First-principles data

compound; space group; case; method; remark; result; observed
Ge2SnSiO8; P1; (001) plane strained biaxially by -0.75%; DFT-PBEsol; -; calculated minimum direct energy gap 3.400 eV; -
Hf3Ti2N5 (hafnium titanium nitride); R-3m; -; DFT-PBEsol; -; "lattice parameter a 3.107 angstrom; lattice parameter c 37.86 angstrom; volumetric mass density 11.04 g/cc; mean NN distance 2.184 angstrom; shortest N nearest-neighbour distance 2.132 angstrom; longest N–X distance (X = first-shell neighbor) 2.234 angstrom"; -
Ca3Zr3Sn2C2 (calcium zirconium tin carbide); P-4m2; using the Sr3Zr3Sn2C2 cell parameters; RPBE; -; electronic DOS in a window of about ±0.2 eV centered on the Fermi energy 0.651 states/eV per atom; -
Ta2NbVO10 (tantalum niobium vanadium oxide); Pmm2; -; PET-OMat-S+D3(BJ) (machine-learned potential); -; lowest optical phonon frequency at Γ (imaginary shown as negative) -430.8 cm-1; -
CuCoGeSi; Pm; -0.8% [010] uniaxial strain; DFT-PBE; -; "electronic DOS in a window of about ±0.2 eV centered on the Fermi energy 0.353 states/eV per atom; strain-induced change in total energy 0.232 meV per atom; σ_uniaxial (tensile > 0) -0.607 GPa"; -
titanium(IV) oxide; P4_2/nmc; -; DFT-PBE; doubtful; harmonic mean of the directional hole effective masses 1.229 m_e; TiO2 (anatase, I41/amd): hole mass 0.8 m_e
AlIn5N3As3; Cm; +2.25% [010] uniaxial strain; SevenNet-0 (machine-learned potential); -; volume per atom 20.8 Å³/atom; -
alpha-hafnium metal; -; (10-10) plane strained biaxially by -0.75%; DFT-PBE; without LO-TO splitting; maximum zone-center phonon frequency (no LO-TO splitting) 101 cm-1; -